rev-vdW-DF2 run on single Ru-for-Ti substitution 4.5 Å deep in the Si-terminated C49-TiSi2(021) slab, axes a < c < b (remark: the real surface would probably be partly covered by its own adatoms) finished: Ru height above the topmost atoms of the clean surface = -4.46 Å, off-centre displacement of the ruthenium atom = 0.20 Å, distance between Ru and the closest Si atom = 2.50 Å, Bader charge on Ru = -0.65 e, max. host atom displacement = 0.11 Å